Calculated properties

Task: estimate the transition-state theory on ωB97M-V//r2SCAN+rVV10 (no better than guessing on published processes) result for the initial uptake of MoOF4 with no inhibitor on a-WO₃ (4.1 OH/nm², model of W native oxide) vs. a-SiO₂ (4.1 OH/nm²) (P_prec = 10 Pa) (remark: r2SCAN+rVV10 missed its lab check on sticking probabilities; first steps on ideal surfaces, not a film's selectivity; one patch of a glass that a learned potential made; the slab has a lower form; this approach missed its lab check on selectivity; uptake on oxidised W may be too high).
Answer: log₁₀ of the uptake selectivity ratio, oxidized W over SiO₂, at 250 °C 0.2, log₁₀ of the uptake selectivity ratio, oxidized W over SiO₂, at 400 °C 0.6 and log₁₀ of the uptake selectivity ratio, oxidized W over SiO₂, at 550 °C 0.7